Zr4ZnGeC2 (P-6m2) (-2.4% [11-20] uniaxial strain) was studied in PBE, where its density of states within about 0.2 eV of the Fermi level equals 0.549 states/eV per atom, its energy relative to the unstrained cell equals 5.818 meV/atom and its uniaxial stress, positive in tension equals -4.813 GPa.